Calculations on LuBO3 in P-62c (gap: HSE06, wavelength: 589, thickness: 500) with an independent-particle absorption spectrum (r2SCAN, shifted to HSE06's gap) yield a theoretical absorption onset relative to the band gap of 0.92 eV, a refractive index n (λ = 589 nm) of 1.75 and an optical anisotropy Δn (589 nm) of 0.014. With an independent-particle absorption spectrum (r2SCAN, shifted to HSE06's gap), we obtain for titanite (calcium titanium silicate) in C2/c a theoretical absorption onset relative to the band gap of 0.12 eV, an optical anisotropy Δn (589 nm) of 0.181 and a refractive index n (λ = 589 nm) of 1.98. In the lab, CaTiSiO5 (C2/c) shows a refractive index of 2.034 (sphene (titanite), at 589 nm, greatest principal value). In the lab, CaTiSiO5 (titanite (sphene), P21/c) shows a size of the birefringence of 0.13 (single crystal). With an independent-particle absorption spectrum (r2SCAN+rVV10, shifted to HSE06's gap), we obtain for ordered RbCuSe0.5S0.5 in P-6m2 a theoretical absorption onset relative to the band gap of 0.02 eV, an optical anisotropy Δn (589 nm) of 0.563 and a refractive index n (λ = 589 nm) of 2.51. With an independent-particle absorption spectrum (r2SCAN, shifted to HSE06's gap), we obtain for ordered CsHg0.5Cd0.5F3 in Fm-3m (gap: HSE06, wavelength: 589, thickness: 500) a theoretical absorption onset relative to the band gap of 1.73 eV, a refractive index n (λ = 589 nm) of 1.63 and an optical anisotropy Δn (589 nm) of 0.000. With an independent-particle absorption spectrum (r2SCAN+rVV10, shifted to HSE06's gap), we obtain for Al5Nb3O12 in P-3c1 a theoretical absorption onset relative to the band gap of 0.09 eV, an optical anisotropy Δn (589 nm) of 0.831 and a refractive index n (λ = 589 nm) of 2.59. With an independent-particle absorption spectrum (r2SCAN, shifted to HSE06's gap), we obtain for GeSe (germanium monoselenide) in C2/m a theoretical absorption onset relative to the band gap of 0.75 eV, an optical anisotropy Δn (589 nm) of 0.860 and a refractive index n (λ = 589 nm) of 3.54. In experiments on GeSe (Pnma), the refractive index is 4.25 (at 589 nm). With an independent-particle absorption spectrum (r2SCAN, shifted to HSE06+D3's gap), we obtain for CaGa2Te2S2 in R-3m a theoretical absorption onset relative to the band gap of 0.22 eV. Calculations on defect chalcopyrite zinc aluminum telluride (gap: HSE06, wavelength: 193, thickness: 500) with an independent-particle absorption spectrum (r2SCAN, shifted to HSE06's gap) yield a theoretical absorption onset relative to the band gap of 0.06 eV, a refractive index n (λ = 193 nm) of 1.77 and an optical anisotropy Δn (193 nm) of 0.049. With an independent-particle absorption spectrum (r2SCAN+rVV10, shifted to HSE06's gap), we obtain for LiSiB6 in Cmce (gap: HSE06, wavelength: 350, thickness: 500) a theoretical absorption onset relative to the band gap of 0.54 eV, a refractive index n (λ = 350 nm) of 3.30 and an optical anisotropy Δn (350 nm) of 0.135. Calculations on KIn3Se3 in Pnnm with an independent-particle absorption spectrum (r2SCAN, shifted to HSE06's gap) yield a theoretical absorption onset relative to the band gap of 0.07 eV, an optical anisotropy Δn (589 nm) of 0.411 and a refractive index n (λ = 589 nm) of 3.44. Calculations on Zn7Al2(Br2)2(OH)14Cl2F4 in P-1 with an independent-particle absorption spectrum (r2SCAN+rVV10, shifted to HSE06's gap) yield a theoretical absorption onset relative to the band gap of 0.03 eV and an optical anisotropy Δn (589 nm) of 0.948. With an independent-particle absorption spectrum (r2SCAN, shifted to HSE06's gap), we obtain for LuSb3O6 in R-3 (gap: HSE06, wavelength: 589, thickness: 500) a theoretical absorption onset relative to the band gap of 0.16 eV, a refractive index n (λ = 589 nm) of 2.27 and an optical anisotropy Δn (589 nm) of 0.077. With an independent-particle absorption spectrum (r2SCAN, shifted to HSE06's gap), we obtain for AlSb in F-43m (gap: HSE06, wavelength: 775, thickness: 500) a theoretical absorption onset relative to the band gap of 0.98 eV, a refractive index n (λ = 775 nm) of 3.35 and an optical anisotropy Δn (775 nm) of 0.000. As measured, it has a refractive index of 3.4 (zincblende, at 785 nm). With an independent-particle absorption spectrum (r2SCAN, shifted to HSE06's gap), we obtain for Cu6Ge2HI6Br in P3m1 a theoretical absorption onset relative to the band gap of 0.00 eV, an optical anisotropy Δn (589 nm) of 0.027 and a refractive index n (λ = 589 nm) of 2.63. Calculations on LiTiWO4 in P4122 with r2SCAN+U yield a theoretical absorption onset relative to the band gap of 0.02 eV, an optical anisotropy Δn (589 nm) of 0.136 and a refractive index n (λ = 589 nm) of 2.67. With an independent-particle absorption spectrum (r2SCAN, shifted to HSE06+D3's gap), we obtain for Zn4GaSbTe4 in R3m a theoretical absorption onset relative to the band gap of 0.03 eV. With an independent-particle absorption spectrum (r2SCAN, shifted to HSE06's gap), we obtain for Cs2Sn5Si3B16N16F24 in P1 (gap: HSE06, wavelength: 589, thickness: 500) a theoretical absorption onset relative to the band gap of 0.22 eV, a refractive index n (λ = 589 nm) of 1.62 and an optical anisotropy Δn (589 nm) of 0.151. Calculations on Mg2AsI3Br4 in P-3 with an independent-particle absorption spectrum (r2SCAN, shifted to HSE06's gap) yield a theoretical absorption onset relative to the band gap of 0.07 eV, an optical anisotropy Δn (589 nm) of 0.170 and a refractive index n (λ = 589 nm) of 2.04. Calculations on Y5Si3N9 in Cmce with an independent-particle absorption spectrum (r2SCAN, shifted to HSE06's gap) yield a theoretical absorption onset relative to the band gap of 0.46 eV, an optical anisotropy Δn (589 nm) of 0.079 and a refractive index n (λ = 589 nm) of 2.52. Calculations on Hg2WO4 in P21/c with an independent-particle absorption spectrum (r2SCAN, shifted to HSE06's gap) yield a theoretical absorption onset relative to the band gap of 0.18 eV, an optical anisotropy Δn (589 nm) of 0.249 and a refractive index n (λ = 589 nm) of 2.14. Calculations on Ba16GeO17 in P21/m with an independent-particle absorption spectrum (r2SCAN+rVV10, shifted to HSE06's gap) yield a theoretical absorption onset relative to the band gap of 0.43 eV, an optical anisotropy Δn (589 nm) of 0.459 and a refractive index n (λ = 589 nm) of 2.17. Calculations on K8Pr6Se3S12 in P2 with an independent-particle absorption spectrum (r2SCAN+rVV10, shifted to HSE06's gap) (remark: 4f levels left out) yield a theoretical absorption onset relative to the band gap of 0.28 eV, an optical anisotropy Δn (589 nm) of 0.485 and a refractive index n (λ = 589 nm) of 2.42. Calculations on In3O3F2 in C2/m (gap: G0W0, wavelength: 589, thickness: 500) with an independent-particle absorption spectrum (r2SCAN, shifted to G0W0's gap) yield a theoretical absorption onset relative to the band gap of 0.20 eV, a refractive index n (λ = 589 nm) of 1.78 and an optical anisotropy Δn (589 nm) of 0.035. With an independent-particle absorption spectrum (r2SCAN, shifted to HSE06's gap), we obtain for K2Ti2O5 (potassium dititanate) in C2/m (gap: HSE06, wavelength: 589, thickness: 500) a theoretical absorption onset relative to the band gap of 0.05 eV, a refractive index n (λ = 589 nm) of 1.86 and an optical anisotropy Δn (589 nm) of 0.139.